DFT results

At the GGA-PBEsol level, a (010) slab of Sn3Ir2 (C2/c, No. 15) (film thickness 6.0 Å) shows a density of states within about 0.2 eV of the Fermi level of 0.447 states/eV per atom.
According to GGA-PBEsol, Mg2HgCdSSe3 (Cm, No. 8) has a volume of 26 Å³ per atom.
At the mBEEF level, Cd at the Tl position (Cd_Tl) in TlLa2NaTe4 (P2/m, No. 10) (substituted fraction x = 1/4) (remark: doubtful) shows a net spin moment of the cell of 0.999 μB.
According to r²SCAN, Pd4Hf3Mg (P4/mmm, No. 123) has a density of states within about 0.4 eV of the Fermi level of 0.744 states/eV per atom.
At the r²SCAN level, neutral N at an interstitial site (N_i) in Sn2InAg7Au2 (P3m1, No. 156) (48-atom cell, μ_i = μ_i(pure element)) shows a defect formation energy of 1.8 eV.
According to r²SCAN, a (010) slab of Ni5Fe (Cmmm, No. 65) (film thickness 15.6 Å) has a density of states within about 0.2 eV of the Fermi level of 0.791 states/eV per atom and a largest spin moment on one atom of 3.085 μB.
According to PBEsol+SOC, D019 YMg3 (P63/mmc, No. 194) has a density of states within about 0.4 eV of the Fermi level of 0.781 states/eV per atom.
At the r²SCAN level, Cd12Be3AsSe14 (I-4, No. 82) shows a lattice constant a of 9.385 Å and a lattice constant c of 17.70 Å.
At the MACE-MPA-0 (machine-learned potential) level, Co2CuSrF8 (Cmmm, No. 65) shows a volume of 14 Å³ per atom.
At the GGA-PBEsol level, Mn at the Li position (Mn_Li) (12-fold site) in PtLi8O6 (R-3, No. 148) (Mn doping level: 6.25%) shows a net spin moment of the cell of 4 μB and a largest spin moment on one atom of 3.116 μB.
According to r²SCAN, Ru4Nb3Ta (I4/mmm, No. 139) (remark: doubtful: the cell and its end members may not have kept one structure) has an energy of mixing from TaRu and NbRu in the P4/mmm structure of 0.172 meV/atom.
At the HSE06 level, a (001) surface slab of Sn2Lu (ca. 8 Å thick) shows a density of states within about 0.2 eV of the Fermi level of 0.403 states/eV per atom.